DFT results

compound	space group	case	method	remark	formation energy per atom [eV/atom]
monoclinic Ga₂NP	#8	-	r2SCAN meta-GGA	-	-0.33
orthorhombic Zr₄TiAl₃	#69	-	r2SCAN meta-GGA	-	-0.37
trigonal Ta₂MoSi₂C₅	#156	-	r2SCAN meta-GGA	-	0.07
monoclinic ordered Y₃Mg₀.₅Zn₁.₅Ga	#8	-	HSE06 hybrid DFT	-	-0.47
rhombohedral Nb₂W₅	#166	-	SevenNet-0 (machine-learned potential)	-	-0.17
monoclinic MnCo₄Ni₈	#12	-	HSE06 hybrid DFT	doubtful: it includes the strain energy of another functional's geometry	-0.10
Cd2SnO4	Pbam	-	r2SCAN meta-GGA	-	-1.55
monoclinic ordered Ta₁.₅Nb₁.₅GaN	#8	-	r2SCAN+SOC	doubtful: it includes the strain energy of another functional's geometry	-0.77
Mn2SiGe3	Amm2	-	r2SCAN meta-GGA	not the ground state; doubtful: the cell isn't fully relaxed	0.17
triclinic Sn₅PbO₈	#2	-	HSE06 hybrid DFT	doubtful: it includes the strain energy of another functional's geometry	-1.28
hexagonal LaPdSi	#194	-	r2SCAN meta-GGA	-	-0.98
rhombohedral ordered Hf₀.₇₅Zr₀.₂₅S₂	#166	2D slab, 1 layer	r2SCAN+D3(BJ)	-	-1.81
MoWNi4Si6	Pm	-	HSE06 hybrid DFT	doubtful: it includes the strain energy of another functional's geometry	-0.47
tetragonal PbSn₄S₅	#79	-	MACE-MPA-0 (machine-learned potential)	-	-0.43
monoclinic Ca₃SnGe₅P₆	#8	-	HSE06 hybrid DFT	doubtful: it includes the strain energy of another functional's geometry	-0.44
monoclinic TiCoRh	#13	-	r2SCAN meta-GGA	doubtful: it relaxed to a cell whose proportions differ from the given one's by over 8%	-0.46
rhombohedral Ga₂Al₅N₇	#160	-	MACE-MPA-0+D3(BJ) (machine-learned potential)	-	-1.28
orthorhombic Ag₅Se₂S	#44	-	DFT (PBEsol)	-	0.01
rhombohedral RhPt	#166	-	r2SCAN+SOC	doubtful: it includes the strain energy of another functional's geometry	0.00
trigonal Hf₂Mo₂C₃Si	#156	-	DFT (PBEsol)	-	-0.52
Ti8Cd2CuAg	Pmm2	-	r2SCAN meta-GGA	-	-0.05
trigonal TiTa₂Ru₆Al₃	#164	-	r2SCAN meta-GGA	-	-0.84
orthorhombic Cu₃BiS₄	#31	-	BEEF-vdW	doubtful: it includes the strain energy of another functional's geometry	-0.24
monoclinic Na₅InS₄	#11	-	DFT-LDA	doubtful: it includes the strain energy of another functional's geometry	-1.15